Calculations on the fragmentation pathway [AlHFCl]⁺ → AlFCl + [H]⁺ (gas phase) with ωB97M-V//ωB97X-D3(BJ) (remark: not checked against measurements) yield a dissociation energy at 0 K of 5.64 eV. With detailed balance with unit sticking on optB88-vdW//rev-vdW-DF2, we obtain for SiF2_ads on tungsten (110) (remark: the same calculation in rev-vdW-DF2 missed its lab check on binding energies) a log10 of the desorption rate constant in s⁻¹ (200 °C) of -8.0, a log10 of the desorption rate constant in s⁻¹ (300 °C) of -3.7 and a log10 of the desorption rate constant in s⁻¹ (400 °C) of -0.7. Calculations on interstitial H near the interface of amorphous HfO2 on monolayer MoS2 (4.3 Å into the amorphous HfO2 from interface 1, bonded to 1 Hf + 1 O at charge +1, bonded to 2 Hf at charge -1) with HISS (remark: one site in one model; one charge is only metastable; the same calculation in HSE06 missed its lab check) yield a transition level above valence band of monolayer MoS2 (+1/0) of 5.08 eV. Calculations on a Ga atom (bonded to 4 O; 3.19 Å from the defect) at an O vacancy (charge +2; the missing O was bonded to 1 Ga and 3 Zn; nearest metals Zn at 1.8 Å, Zn at 2.3 Å, Zn at 2.3 Å, Ga at 2.3 Å and Ga at 3.2 Å) in a-InGaZnO (In:Ga:Zn = 1:1:4) with r2SCAN (remark: such values missed their lab check; a learned potential made the glass; includes a lasting rearrangement of the glass) yield a quadrupole coupling C_Q of ⁷¹Ga of 12.1 MHz and a field-gradient asymmetry η of 0.42. Calculations on gaseous Al(C4H14BN2)2H (C4H14BN2 has SMILES CN(C)[BH2-]N(C)C) (from the crystal with space group Pnn2, 2 formula units per primitive cell, an ordered model of a disordered crystal) with rev-vdW-DF2 yield a dipole moment of 2.82 D, a lowest harmonic wavenumber of 49 cm-1 and a mean Al-N bond length of 2.039 Å. Calculations on the initial uptake of tetrakis(dimethylamido)hafnium after the inhibitor acetic acid (100 Pa; a full layer wherever it stays) on clean Cu(111) compared with amorphous SiO2 with an OH density of 4.1 nm⁻² (precursor gas at 10 Pa) with transition-state theory on r2SCAN+rVV10 (no better than guessing on published processes) (remark: this method missed its lab check on sticking probabilities; first steps on ideal surfaces, not a film's selectivity; one patch of a glass that a learned potential made; the limits are for a further step that takes 1 s or no time; the slab has a lower form; this approach missed its lab check on selectivity; uptake on Cu(111) is rough; uptake on SiO2 is rough) yield a lower limit of log10 of the uptake rate on Cu(111) over that on SiO2 (150 °C) of -16.0, a lower limit of log10 of the uptake rate on Cu(111) over that on SiO2 (250 °C) of -13.4, a upper limit of log10 of the uptake rate on Cu(111) over that on SiO2 (150 °C) of -5.3 and a upper limit of log10 of the uptake rate on Cu(111) over that on SiO2 (250 °C) of -4.3. Calculations on cubic LaIrSi (P2_13, No. 198) (at the r2SCAN equilibrium geometry) with r2SCAN yield a mean Fermi velocity of 4.39 ×10⁵ m/s. With r2SCAN+rVV10, we obtain for a freestanding anatase-phase (I41/amd) TiO2 nanosheet with (001) faces and 5 cation layers (bare surfaces) (remark: not checked against measurements) an effective coordination number in cation layer 1 (counted from the surface, mean of both faces) of 4.2, an effective coordination number in cation layer 2 (counted from the surface, mean of both faces) of 6.0 and an effective coordination number in cation layer 3 (counted from the surface, mean of both faces) of 6.0.